DFT results

[PBEsol] V2TaNbAs4Br4, 2D form: net magnetic moment = 0.17 μB/atom